Calculated properties

- SrPdGa2 (space group Cmcm): r2SCAN magnetic moment 0.00 μB/atom
- TaSe2 (tantalum diselenide) (space group P6_3/mmc): vdW-DF-cx magnetic moment 0.00 μB/atom